First-principles data

PET-OMat-S (machine-learned potential) predicts that ordered GaP0.25As0.75 (No. 38) (biaxial ε∥ = +3%, (001) plane) (remark: without LO-TO splitting) has a highest phonon wavenumber at q = 0 (without LO–TO splitting) of 308 cm-1. LDA predicts that Ru3Al (Fm-3m) (on the lattice of Cu3Al) (remark: without LO-TO splitting) has a highest phonon wavenumber at q = 0 (without LO–TO splitting) of 399 cm-1. r²SCAN+D4 predicts that ordered AlP0.5As0.5 (No. 156) (remark: without LO-TO splitting) has a highest phonon wavenumber at q = 0 (without LO–TO splitting) of 450 cm-1. PET-OMat-S (machine-learned potential) gives AuCuV2Se4 (gold copper vanadium selenide) (No. 187) (remark: without LO-TO splitting) a highest phonon wavenumber at q = 0 (without LO–TO splitting) of 359 cm-1. PBEsol predicts that intermetallic VGa2 (No. 181) (remark: without LO-TO splitting) has a highest phonon wavenumber at q = 0 (without LO–TO splitting) of 295 cm-1. PBE predicts that K2PbSnI6 (potassium lead tin iodide) (No. 123) (remark: without LO-TO splitting) has a highest phonon wavenumber at q = 0 (without LO–TO splitting) of 112 cm-1. PBE gives ordered Cd0.5Hg0.5S (No. 156) (under uniaxial strain of +2% in the [0001] direction, other dimensions fixed) (remark: without LO-TO splitting) a highest phonon wavenumber at q = 0 (without LO–TO splitting) of 274 cm-1. PET-OMat-S (machine-learned potential) predicts that ZnSnBr6 (R-3) (remark: without LO-TO splitting) has a highest phonon wavenumber at q = 0 (without LO–TO splitting) of 179 cm-1.